Calculated properties

| crystal | system | functional | remark | net GPC (Rh, 100 °C) [atoms/nm²] | net GPC (Rh, 200 °C) [atoms/nm²] | net GPC (Rh, 300 °C) [atoms/nm²] |
|---|---|---|---|---|---|---|
| thermal ALD of Rh on Rh(211) from Rh(hfac)(CO)2, then O2 | doses: 10 Pa for 2 s then 100 Pa for 10 s, with 5 s purges, hfac: hexafluoroacetylacetonate | a mean-field microkinetic model on rev-vdW-DF2 (worse than guessing on published processes) | this model missed its lab check; every site acts as a step edge in the model; the precursor already loosens a ligand as it lands; the model has no sink for the precursor's carbon, so any that stays limits growth; crowding rests on a rough rule; saturation is unsure, as dense layers rebuild the surface; no growth of Rh, with solid RhO2 favoured; that may be false, as this functional puts deposition too far uphill | 0.010 | 0.00 | 0.00 |